Simulation summary

Q: What does DFT-PBEsol give for CdMgCs2Br6 (Fm-3m)?
A: The Hill shear modulus is 15.23 GPa, the VRH Young's modulus is 38.87 GPa, the C11 is 53.13 GPa, the C12 is 16.89 GPa and the C44 is 13.56 GPa.

Q: What does PET-MAD-S 1.6 (machine-learned potential) give for MoTiSiGe3 (C2)?
A: The Hill shear modulus is 112.7 GPa, the VRH Young's modulus is 269.7 GPa, the polycrystalline Poisson's ratio ν (Hill average) is 0.197, the v_L (polycrystal) is 6.397 km s⁻¹, the polycrystalline transverse sound velocity is 3.930 km s⁻¹ and the Debye temperature from elastic constants is 526.0 K.

Q: What does PET-OMat-S (machine-learned potential) give for AlV7 (Cmmm)?
A: The Hill shear modulus is 34.98 GPa, the VRH Young's modulus is 97.80 GPa, the polycrystalline Poisson's ratio ν (Hill average) is 0.398, the v_L (polycrystal) is 5.951 km s⁻¹, the polycrystalline transverse sound velocity is 2.450 km s⁻¹ and the Debye temperature from elastic constants is 345.3 K.

Q: What does MACE-MPA-0 (machine-learned potential) give for CaScZnGa (F-43m)?
A: The Hill shear modulus is 35.47 GPa, the VRH Young's modulus is 86.94 GPa, the C11 is 85.41 GPa, the C12 is 36.53 GPa, the C44 is 45.52 GPa and the polycrystalline Poisson's ratio ν (Hill average) is 0.226.